DFT results

reaction H2* + Br* → HBr* + H* on Si-terminated hexagonal MoSi2(10-11) by harmonic transition-state theory on optB88-vdW//rev-vdW-DF2 (remark: the same calculation in rev-vdW-DF2 missed its lab check on barriers; the surface itself rearranges; DFT didn't follow the whole path) -> log₁₀(k1/s⁻¹), forward step, per site with θ = 1 for each adsorbed reactant, T = 200 °C -3.0, log₁₀(k1/s⁻¹), forward step, per site with θ = 1 for each adsorbed reactant, T = 300 °C -0.8, log₁₀(k1/s⁻¹), forward step, per site with θ = 1 for each adsorbed reactant, T = 400 °C 0.8
amorphous Ga-Zn oxide (Ga:Zn = 1:1), Zn atom (bonded to 4 O at 1.93 to 2.01 Å), defect-free, quenched sample 2 by r2SCAN meta-GGA (remark: such values missed their lab check; a learned potential made the glass) -> ⁶⁷Zn quadrupolar coupling constant C_Q -13.8 MHz, EFG tensor asymmetry 0.62
AlMe2Cl adsorbed on Co(0001), with a full layer of H in fcc hollows, coverage 1.19 per nm², intact by r2SCAN+rVV10 -> surface deformation energy 0.04 eV, adsorbate strain energy (distortion/interaction analysis) 0.10 eV, ΔE_int of the deformed adsorbate and slab -0.72 eV, nonlocal correlation contribution to the adsorption energy (dispersion) -0.40 eV
gaseous BH3(py)⁺, doublet, cation of: trihydrido(pyridine)boron by ωB97X-D3(BJ) -> shortest B–H bond length (central atom to ligand) 1.182 Å, maximum centre-to-ligand B–H distance 1.276 Å, d(B–N) 1.506 Å, minimum H-B-H angle 57 °, largest ∠H–B–H 118 °, smallest angle subtended at boron by its hydrogen and nitrogen neighbours 113 °
amorphous SiO₂ with 4.1 OH/nm², reaction O-H* + Ru(EtCp)2 → O-Ru(EtCp)* + EtCpH (Ru(EtCp)2 = bis(ethylcyclopentadienyl)ruthenium) at a full inhibitor layer of 1,3-dimethylimidazol-2-ylidene (bound by IMe + H* → C5H9N2*; 0.7 per nm²), 1.45 nm² cell by r2SCAN+rVV10 (remark: one patch of a glass that a learned potential made; the slab has a lower form) -> H–C distance between the reacting atoms in the transition state 1.36 Å, Ru–O distance between the reacting atoms in the transition state 2.16 Å, O–H distance between the reacting atoms in the transition state 1.23 Å, TS Ru–C distance (reacting, shortest of 5) 2.20 Å, reacting Ru-C distance at the transition state, longest of 5 3.05 Å
Ru(CH₂CHCHCH₂)(CO)₃* + O* → Ru(CH₂CHCHCH)(CO)₃* + OH* step on the (0001) surface of Ru by RPBE//rev-vdW-DF2 (remark: this method puts whole depositions too far uphill) -> ΔE_rxn (species adsorbed separately) 0.39 eV
amorphous InGaZnO₄ with 6.9 OH groups/nm², O atom (in C3H8AlO2; bonded to H and Al) of the adsorbed product of the step O-AlMe(OiPr)* + H2O → O-Al(OH)(OiPr)* + CH4 (earlier: AlMe2(OiPr) monomer binds at O-H and loses Me as CH4), coverage 0.86 per nm² by r2SCAN ΔSCF on r2SCAN+rVV10 geometries (remark: not checked against measurements; one small patch, and a learned potential made the glass; the surface is metastable, as it has a lower form; the product may have lower forms) -> O 1s chemical shift referenced to the oxygen atom bonded to 2 H in the free H₂O molecule -3.30 eV, initial-state O 1s chemical shift referenced to O bonded to 2 H atoms in the free H₂O molecule -1.15 eV, core-hole screening part of the O 1s CLS relative to O coordinated to 2 H in an isolated H₂O molecule -2.15 eV
reaction Al(CH3)2(Cp)* → Al(CH3)2* + (Cp)* on Al-terminated Al3Ta(110) by harmonic transition-state theory on RPBE//rev-vdW-DF2 (remark: the barrier may be far too high, as the path may not begin at the reactant's lowest pose) -> log10 of the forward rate constant in s⁻¹ at 200 °C 10.3, log10 of the forward rate constant in s⁻¹ at 300 °C 10.9, log10 of the forward rate constant in s⁻¹ at 400 °C 11.3, log10 of the reverse reaction rate per site in s⁻¹ at unit coverages and 300 °C 7.5, log10 of the fraction of gas-phase collisions with the surface that lead to reaction at 300 °C -7.4
RuAl(110) surface carrying 4.0 Br atoms per nm² on its terrace, etch step *AlBr + *Br → AlBr2(g) (the Al is an adatom, and takes Br from the terrace), 1.00 nm² cell by r2SCAN+rVV10 (remark: not checked against measurements; r2SCAN+rVV10's magnetism here may be an artefact) -> ΔEr to the lowest-energy adsorbed product found 0.45 eV
neutral complex [MoOF₄(H₂O)] in water, distorted octahedral, singlet by B3LYP-D4/C-PCM with no outer waters -> internuclear distance between the most positively charged H and the O bonded to it 0.972 Å, zero-point energy 95.6 kJ/mol, coordination number of Mo 6
amorphous Al2O3 with 7.2 F per nm², C atom (bonded to H, 2 C and Co; one of 5 alike) of intact adsorbed CoCp(CO)2, coverage 0.90 per nm² by r2SCAN+rVV10 (remark: one small patch, and a learned potential made the glass; the surface is metastable, as it has a lower form; a bond of the surface opens) -> C-H bond distance 1.08 Å, C–C bond length 1.42 Å, C-Co bond distance 2.08 Å, height z (z = 0 at the top heavy atom of the adsorbate-free surface) 3.0 Å
gas-phase reaction cyclo[CH2CH2CH2CH2CH2CH2CH2CH2] → cyclo[CH2CH2CH2CH2CH2CH2CH2CH] + H by a collision-limit estimate on PBE0-D3(BJ) with Lindemann falloff (remark: not checked against measurements) -> lg(k_upper / s⁻¹) at 300 °C, 100 Pa of N₂ -16.6
coherent epitaxial Ta layer on clean TiC(100), 2 monolayers by r2SCAN+rVV10 -> workfunction 4.54 eV, minimum first-layer–substrate C distance 2.14 Å, mean Bader charge per first-layer atom 0.47 e, top-layer spin magnetic moment per atom (Hirshfeld, absolute value) 0.00 μ_B, surface-layer d-band centre with respect to the Fermi level 0.93 eV
structurally amorphous W₆₅C₃₅, melt-quenched by DFT (PBEsol) (remark: some light atoms bonded to each other; a learned potential made the glass) -> typical C–C nearest-neighbor distance 2.79 Å, typical C-to-nearest-W distance 2.08 Å, typical W–W nearest-neighbor distance 2.70 Å
Rh_Ni defect 0.2 Å beneath the Al/Ni-terminated (110) surface of NiAl by RPBE on rescaled rev-vdW-DF2 geometries (remark: the same calculation in rev-vdW-DF2 missed its lab check on pure metals) -> Rh_Ni defect formation energy (μ_Rh from solid Rh, μ_Ni from ferromagnetic bulk Ni) -0.78 eV, ΔE_seg (this site minus the equivalent site at 4.2 Å depth) -0.11 eV
amorphous In-Ga oxide (In:Ga = 3:1), O atom (bonded to 3 In and 1 Ga; to 2 In and 1 Ga without the defect; 3.63 Å from the defect) at interstitial H (charge +1; as a hydroxyl; nearest metals In at 2.5 Å, In at 2.7 Å, In at 2.7 Å, In at 2.9 Å and In at 3.0 Å) by LAK on r2SCAN geometries (remark: such values missed their lab check; a learned potential made the glass; includes a lasting rearrangement of the glass) -> ¹⁷O QCC (C_Q) 3.98 MHz